PBEsol run on B1 K1 N2 Na2 (space group No. 139) (remark: without LO-TO splitting) finished: highest phonon wavenumber at q = 0 (without LO–TO splitting) = 1667 1/cm
r2SCAN run on O4 Pb1 Si1 (space group No. 13) (remark: without LO-TO splitting) finished: highest phonon wavenumber at q = 0 (without LO–TO splitting) = 818 1/cm
LDA run on F2 H1 Na3 (space group No. 164) (remark: without LO-TO splitting) finished: highest phonon wavenumber at q = 0 (without LO–TO splitting) = 904 1/cm
PET-MAD-S 1.6 (machine-learned potential) run on Ti2MoB2 (space group P4/mbm) (remark: without LO-TO splitting) finished: highest phonon wavenumber at q = 0 (without LO–TO splitting) = 665 1/cm
PET-OMAD-S (machine-learned potential) run on Ga2 Nb1 Ta2 (space group No. 127), with the lattice vectors of Ta₂NbSi₂ (remark: without LO-TO splitting) finished: highest phonon wavenumber at q = 0 (without LO–TO splitting) = 331 1/cm
HSE06 run on Be1 Cd4 S4 Se1 (space group No. 160) (remark: without LO-TO splitting) finished: highest phonon wavenumber at q = 0 (without LO–TO splitting) = 622 1/cm
PET-OMat-S (machine-learned potential) run on Se1 Te2 Zn3 (space group No. 156) (remark: without LO-TO splitting) finished: highest phonon wavenumber at q = 0 (without LO–TO splitting) = 205 1/cm
PBEsol run on cubic lanthanum oxyfluoride (space group No. 216) (remark: without LO-TO splitting) finished: highest phonon wavenumber at q = 0 (without LO–TO splitting) = 358 1/cm
HSE06 run on Ag1 Cd1 Ge1 Na1 Se4 (space group No. 82), under uniaxial strain of -0.5% in the [100] direction (remark: without LO-TO splitting) finished: highest phonon wavenumber at q = 0 (without LO–TO splitting) = 280 1/cm
r2SCAN run on ZnNbF6 (space group P312) (remark: without LO-TO splitting) finished: highest phonon wavenumber at q = 0 (without LO–TO splitting) = 615 1/cm
PBEsol run on Pd2 Ti1 (space group No. 139) (remark: without LO-TO splitting) finished: highest phonon wavenumber at q = 0 (without LO–TO splitting) = 214 1/cm
MACE-MPA-0+D3(BJ) (machine-learned potential) run on N2 O1 S3 (space group No. 9), at p = 8 GPa (remark: doubtful: it relaxed to a cell whose proportions differ from the given one's by over 8%; without LO-TO splitting) finished: highest phonon wavenumber at q = 0 (without LO–TO splitting) = 1020 1/cm